gaseous Ge(SH)4, name: tetrakis(sulfanyl)germane by G0W0@ωB97X-D3(BJ)//ωB97X-D3(BJ) (remark: not checked against measurements) -> binding energy of occupied level 10 (counted from the highest, with levels of like energy grouped) 22.6 eV, binding energy of occupied level 11 (counted from the highest, with levels of like energy grouped) 24.0 eV
gaseous SeCl(OMe), name: chloro(methoxo)selenium by G0W0@ωB97X-D3(BJ)//ωB97X-D3(BJ) (remark: not checked against measurements) -> binding energy of occupied level 10 (counted from the highest, with levels of like energy grouped) 21.1 eV, binding energy of occupied level 11 (counted from the highest, with levels of like energy grouped) 23.3 eV, binding energy of occupied level 12 (counted from the highest, with levels of like energy grouped) 26.0 eV, binding energy of occupied level 13 (counted from the highest, with levels of like energy grouped) 32.0 eV
gaseous CF3CHFCF3, name: 1,1,1,2,3,3,3-heptafluoropropane by G0W0@ωB97X-D3(BJ)//ωB97X-D3(BJ) (remark: not checked against measurements) -> binding energy of occupied level 10 (counted from the highest, with levels of like energy grouped) 20.8 eV, binding energy of occupied level 11 (counted from the highest, with levels of like energy grouped) 21.3 eV, binding energy of occupied level 12 (counted from the highest, with levels of like energy grouped) 21.5 eV, binding energy of occupied level 13 (counted from the highest, with levels of like energy grouped) 23.3 eV, binding energy of occupied level 14 (counted from the highest, with levels of like energy grouped) 24.6 eV, binding energy of occupied level 15 (counted from the highest, with levels of like energy grouped) 27.2 eV